Q: What does HSE give for Au4InGa2(10-11) [R-3m] (3.6 Å film) (remark: doubtful: it includes the strain energy of another functional's geometry)?
A: The surface energy σ is 0.52 J/m².

Task: estimate the HISS result for HfZr2Ru3(10-10) [P-3m1] (3.9 Å film) (remark: doubtful: it includes the strain energy of another functional's geometry).
Answer: surface energy σ 2.94 J/m²

Q: What does MS-B86bl give for Zr3Au(1 1 0) [P4/mmm] (4.5 Å film) (remark: doubtful: it includes the strain energy of another functional's geometry)?
A: The surface energy σ is 1.56 J/m².

Task: estimate the PET-OMAD-S (machine-learned potential) result for HgSnS(11-20) [P3m1] (9.9 Å film).
Answer: surface energy σ 0.26 J/m²

Task: estimate the PET-OMat-S (machine-learned potential) result for V3Se4(0001) [P63/m] (8.3 Å film).
Answer: surface energy σ 0.65 J/m²

Q: What does GGA-PBEsol give for Cu2HgSiSe2Te2(1 1 0) [Fmm2] (8.9 Å film)?
A: The surface energy σ is 0.49 J/m².

Q: What does r²SCAN give for the (001) surface of BaAgSn [P213] (7.3 Å film) (remark: doubtful: it includes the strain energy of another functional's geometry)?
A: The surface energy σ is 0.47 J/m².

Task: estimate the vdW-DF3-opt1 result for the (100) surface of CaZrIr2Al [I-4m2] (6.3 Å film) (remark: doubtful: it includes the strain energy of another functional's geometry).
Answer: surface energy σ 1.60 J/m²

Task: estimate the PBEsol+SOC result for MgNiN(1 1 0) [P4/mmm] (6.6 Å film).
Answer: surface energy σ 0.88 J/m²

Q: What does HSE give for Pd3Se2(0001) [R32] (10.4 Å film) (remark: doubtful: it includes the strain energy of another functional's geometry)?
A: The surface energy σ is 1.09 J/m².

Task: estimate the r²SCAN result for orthorhombic GdNiO3(1 0 0) (10.9 Å film).
Answer: surface energy σ 1.45 J/m²

Q: What does r²SCAN give for the (110) surface of CaPtPdIn [F-43m] (4.7 Å film)?
A: The surface energy σ is 0.60 J/m².